| Crystal | System | Functional | Remark | ΔE_rxn per molecule (vs uncoated surface + gas, negative if favourable) [eV] | Monolayer formation energy per unit area from the uncoated surface and the gas (negative if favourable) [eV/nm²] | Surface work function prior to functionalisation [eV] |
|---|---|---|---|---|---|---|
| clean W(110) | ordered monolayer of the thiol C6H5F9S (R-SH → RS* + ½ H2, R = 1H,1H,2H,2H-perfluorohexyl), molecules packed at 2.83 per nm², 1 to a cell | rev-vdW-DF2 | not checked against measurements | -2.83 | -8.0 | 5.11 |